Simulation summary

gaseous Si2H6, name: disilane by B2GP-PLYP-D3(BJ)//ωB97X-D3(BJ) (remark: not checked against measurements; the ion is at best metastable) => AEA -0.66 eV, vertical electron detachment energy of the anion 0.57 eV
gaseous ClO2, name: chlorine dioxide by CCSD(T)//ωB97X-D3(BJ) => AEA 2.14 eV
gaseous F2, name: fluorine by ωB97M-V//ωB97X-D3(BJ) (remark: not checked against measurements) => adiabatic EA (large bond elongation in the anion) 3.27 eV
gaseous Rh(OMe), name: methoxorhodium by r2SCAN-D4//ωB97X-D3(BJ) (remark: not checked against measurements; a ground state's spin is unsure) => AEA 1.11 eV